First-principles data

SevenNet-l3i5 (machine-learned potential) run on F6 Ir1 Pb1 (space group R-3, no. 148) (remark: doubtful: it relaxed to a cell whose proportions differ from the given one's by over 8%) finished: formation energy from the elements = -1.90 eV/atom
HSE06+D3(BJ) run on As1 Mn1 Na1 (space group P4/nmm, no. 129) (remark: not the ground state; doubtful: it includes the strain energy of another functional's geometry) finished: formation energy from the elements = -0.34 eV/atom
LDA run on In1 Mg8 Pd2 Pt4 Zn1 (space group P2/m, no. 10) (remark: doubtful: it includes the strain energy of another functional's geometry) finished: formation energy from the elements = -0.65 eV/atom
r²SCAN+D4 run on C14N2H6TeSe (space group P1, no. 1) finished: formation energy from the elements = 0.09 eV/atom
r²SCAN+D3(BJ) run on Mo1 Se6 Ta3 Te2 (space group Pmm2, no. 25) finished: formation energy from the elements = -0.72 eV/atom
rMS-RPBEl run on Zn2InSb2 (space group P-3m1) (remark: doubtful: it includes the strain energy of another functional's geometry) finished: formation energy from the elements = 0.01 eV/atom
OFR2 run on Ge1 P1 Tl1 (space group P3m1, no. 156) (remark: doubtful: it includes the strain energy of another functional's geometry) finished: formation energy from the elements = 0.12 eV/atom
PET-OMat-S (machine-learned potential) run on As1 Ni5 V1 (space group P4/mmm, no. 123) finished: formation energy from the elements = -0.20 eV/atom